Calculated properties

Compound	Space group	Case	Method	Result
Zr3Ti3Al2Si	P-62m	on the lattice of Zr3Ti3Sn2Si	PBEsol+DMFT	largest lasting moment of a d shell in the paramagnet 0.230 μB; largest instantaneous moment of a d shell 1.646 μB; mass enhancement of the quasiparticles 1.126
tetragonal Fe$_{2}$PtPd	P4/mmm, tetragonal	(001)-plane biaxial strain: +2.4%, cell clamped out of plane	DFT-r2SCAN	mean distance to the nearest neighbour 2.709 Å; shortest distance from Fe to its first shell of neighbours 2.709 Å; longest distance from Fe to its first shell of neighbours 2.792 Å